crystal & functional & remark & result \\
\hline
Si3C glass (mass density 2.384 g cm⁻³) & r2SCAN+rVV10 & a learned potential made the glass; this method failed its lab check; its conductivities tend to be low & Allen-Feldman thermal conductivity (100 K) 0.395 W/(m K); Allen-Feldman thermal conductivity (150 K) 0.556 W/(m K); Allen-Feldman thermal conductivity (200 K) 0.654 W/(m K); Allen-Feldman thermal conductivity (250 K) 0.715 W/(m K); Allen-Feldman thermal conductivity (400 K) 0.797 W/(m K); Allen-Feldman thermal conductivity (500 K) 0.820 W/(m K) \\
SiH glass (atomic ratio Si:H = 81:19, mass density 2.246 g cm⁻³) & r2SCAN+rVV10 & a learned potential made the glass; this method failed its lab check; its conductivities tend to be low & Allen-Feldman thermal conductivity (100 K) 0.376 W/(m K); Allen-Feldman thermal conductivity (150 K) 0.486 W/(m K); Allen-Feldman thermal conductivity (200 K) 0.551 W/(m K); Allen-Feldman thermal conductivity (250 K) 0.591 W/(m K); Allen-Feldman thermal conductivity (400 K) 0.646 W/(m K); Allen-Feldman thermal conductivity (500 K) 0.661 W/(m K) \\
Se0.55Ge0.25As0.14Te0.06 glass & r2SCAN+rVV10 & a learned potential made the glass; this method failed its lab check; its conductivities tend to be low & Allen-Feldman thermal conductivity (100 K) 0.135 W/(m K); Allen-Feldman thermal conductivity (150 K) 0.144 W/(m K); Allen-Feldman thermal conductivity (200 K) 0.148 W/(m K); Allen-Feldman thermal conductivity (250 K) 0.150 W/(m K); Allen-Feldman thermal conductivity (400 K) 0.152 W/(m K); Allen-Feldman thermal conductivity (500 K) 0.153 W/(m K) \\
Ga0.29Se0.29S0.24Sb0.18 glass & r2SCAN+rVV10 & a learned potential made the glass; this method failed its lab check; its conductivities tend to be low & Allen-Feldman thermal conductivity (600 K) 0.210 W/(m K) \\